{"formula": "Sc₂MgSe₄", "sg": "R3m, No. 160", "xc": "r2SCAN+D3(BJ)-ATM", "static k value": 17.8}